DFT results

| Formula | Symmetry | System | Functional | Remark | Result |
|---|---|---|---|---|---|
| Sc2NbAlC2 | P63/mmc | He_i defect | r2SCAN | - | binding energy for single-He insertion -1.14 eV; partial atomic volume of a single added He atom 5.3 Å3; net cell magnetic moment change ΔM for one added He atom 0.00 μ_B |
| GeSi11C12 | P31m | - | r²SCAN+rVV10 | - | mass density 3.49 g/cc; signed distance to the hull of all other phases (positive above) 31 meV per atom; cohesive energy 6.50 eV/atom |
| Cd2RuCl6 | R-3 | (0001) surface | r²SCAN+rVV10 | - | surface formation energy 0.1 J/m2 |
| Co3NiAlSi3 | P1 | (021) slab | r2SCAN | on the CoSi side of (021), next to Al and Co | final-state energy for CH4 dissociation onto adjacent sites (r2SCAN) -0.26 eV |
| CaYAlSiO6 | Pc | - | r2SCAN | - | mass density 4.82 g/cc; signed distance to the hull of all other phases (positive above) 93 meV per atom; cohesive energy 6.53 eV/atom |
| Cs3MgI5 | I4/mcm | (301) slab | r²SCAN+rVV10 | - | surface formation energy 0.2 J/m2 |
| MnFe5Si4 | C2/m | (510) slab | r2SCAN | - | surface formation energy 2.1 J/m2 |
| TmLu3Al8 | R3m | - | PBEsol | - | average energy of a set of vacancies 1.78 eV |
| hafnium germanate | I41/amd | - | r2SCAN | without LO-TO splitting | maximum zone-center phonon frequency (no LO-TO splitting) 921 cm^-1 |
| In4PbBi2Te | P4mm | - | r²SCAN+rVV10 | - | exfoliation energy (E_exf) 34.4 meV Å⁻²; exfoliation energy excluding the vdW contribution 18.6 meV Å⁻² |
| CsSc11Te8Se8 | R-3m | - | r²SCAN+rVV10 | - | bulk elastic modulus 23 GPa |
| LiBaPt | P4/nmm | (001) slab | r²SCAN+rVV10 | - | surface formation energy 0.5 J/m2 |
| AcWN3 | R3c | - | r2SCAN | - | clamped-ion permittivity ε_∞ computed with the r2SCAN functional 10.65 |
| B2AsP | I-42d | - | a fit to the RPA's screening (on r²SCAN's bands) | - | range-separation parameter 1.39 Å⁻¹ |
| PbZn7Al16O32 | P-43m | - | r2SCAN | - | magnetization M 0.0 μB/atom |
| ThTaN3 | Pnma | (001) slab | r2SCAN | - | surface formation energy 1.5 J/m2 |
| Zn2SnSiN4 | Pna21 | (210) slab | r²SCAN+rVV10 | - | surface formation energy 1.9 J/m2 |
| NaInS2 | R-3m | - | HSE06+D3 | - | magnetization M 0.0 μB/atom |
| wurtzite beryllium telluride | - | - | HSE06 with spin-orbit coupling where it matters, averaged at 300 K, over all directions | - | HSE06 mean hole effective mass m_h* 0.38 mₑ |
| Zn4P6ON12 | I-43m | - | r2SCAN | - | theoretical band gap 3.5 eV |
| Cs2TeBrClF4 | P-1 | - | r2SCAN | - | stabilisation energy of the self-trapped hole relative to the delocalised hole 1.21 eV; depth of the in-gap state of the self-trapped hole 2.67 eV |
| LiAgZn4Al2O8 | P21 | - | r2SCAN | - | mass density 5.02 g/cc; signed distance to the hull of all other phases (positive above) 42 meV per atom; cohesive energy 4.58 eV/atom |
| SrAlTaO5 | C2/c | - | HSE06 | without LO-TO splitting | maximum zone-center phonon frequency (no LO-TO splitting) 948 cm^-1 |
| ScPdSi | Pnma | (100) slab | r2SCAN | - | surface formation energy 1.7 J/m2 |
| K2W3S4 | Pm-3m | - | r2SCAN | - | mass density 6.33 g/cc; signed distance to the hull of all other phases (positive above) 145 meV per atom; cohesive energy 4.91 eV/atom; DOS(E_F) 0.28 per eV per atom |
| Li5AlTe4 | Pmmn | (110) slab, against: InP | band alignment (HSE06, as a correction to r²SCAN+rVV10) | - | HSE06 conduction band offset relative to InP for the most stable surface 0.81 eV; hybrid-functional (HSE06) hole barrier ΔE_v from InP for the most stable surface 0.84 eV; minimum band offset relative to InP (HSE06) 0.81 eV |
| CrB-type tantalum monoboride | - | (111) slab | PBEsol | - | surface formation energy 3.5 J/m2 |
| Li2Mg3Al2Te2Se5 | P-3m1 | - | r2SCAN | - | magnetization M 0.0 μB/atom |
| MgHfZr4N6 | R-3m | - | r2SCAN | - | mass density 7.65 g/cc; signed distance to the hull of all other phases (positive above) 15 meV per atom; cohesive energy 6.81 eV/atom; DOS(E_F) 0.09 per eV per atom |
| Mg2Sc2O5 | Cmcm | - | HSE06 | - | theoretical minimum direct energy gap 5.68 eV |
| Fe6SiSb3 | P63/m | - | r2SCAN | - | bulk elastic modulus 73 GPa |
| Li2Be7Nb2O11 | P3m1 | - | r2SCAN | - | theoretical band gap 2.1 eV |